DFT results

At the DFT (LDA) level, a bilayer of MoSiGeN4 (N-Si-N-Mo-N-Ge-N from the bottom) on MoSi2N4 in AbBcBbA AbBcBbA stacking (site order bottom to top, uppercase = anion, coherently strained layers) (remark: not checked against measurements) shows a ΔE relative to AbBcBbA BcCaCcB stacking of 43.99 meV per unit cell, a vertical distance between the nearest atomic planes of adjacent layers of 3.640 Å and an electrostatic potential step Δφ across the slab (vacuum above minus below) of -567.7 mV.